crystal, symmetry, case, method, formation energy per atom [eV atom⁻¹], measured
TiCo2H6, "Immm, orthorhombic", -, r2SCAN, -0.05, -
YVCo3, "Pmmn, orthorhombic", ISPIN = 1, r2SCAN, 0.10, -
Fe5Ir7, "Cmmm, orthorhombic", -, r2SCAN, -0.06, -
Ir2VO6, "P42/mnm, tetragonal", -, r2SCAN, -1.50, -
ZrZnBi2, "C2/m, monoclinic", -, r2SCAN+rVV10, -0.26, -
LaBiRuO5, "P-1, triclinic", ISPIN = 1, r2SCAN+rVV10, -2.06, -
Cr2IrSe5, "P21/m, monoclinic", -, r2SCAN+rVV10, -0.66, -
AlWO5, "P-421m, tetragonal", -, r2SCAN+rVV10, -2.43, -
HgTa2O6, Pbcn, -, r2SCAN, -2.48, -
Fe2AlO4 spinel, -, -, r2SCAN+U, -2.19, -
Mn4CoIr3, P63/mmc, -, r2SCAN, -0.25, -
Mn4N3, "P21, monoclinic", -, r2SCAN, -0.47, -
S, "I41/acd, tetragonal", -, r2SCAN+D4, 0.05, "S (monoclinic β, P21/c): formation enthalpy = 0.3 kJ/mol, or 0.0031 eV/atom (relative to rhombic sulfur)"
CaVO3F, "P-62c, hexagonal", -, r2SCAN, -3.12, -
MgPtSn2, "P3m1, trigonal", -, r2SCAN, -0.49, -
ordered NiTe0.5S0.5, "Pc, monoclinic", ISPIN = 1, r2SCAN+rVV10, -0.24, -
Bi2O(SO4), I41/a, -, r2SCAN+rVV10, -1.15, -
PtSnO, P21/c, -, r2SCAN+rVV10, -1.01, -
V5Ru2Pt3, "P4/mmm, tetragonal", -, r2SCAN, -0.25, -
Ba3V4Ag3, C2/m, -, r2SCAN, -0.10, -
Na3Os5Pb2, "P-3, trigonal", -, r2SCAN, 0.07, -
BaAlRhO4, "P21/m, monoclinic", -, r2SCAN, -2.38, -
Cu4MoO5, P4212, -, r2SCAN, -1.10, -
Mn2VS4, "P21/m, monoclinic", -, r2SCAN+rVV10, -1.08, -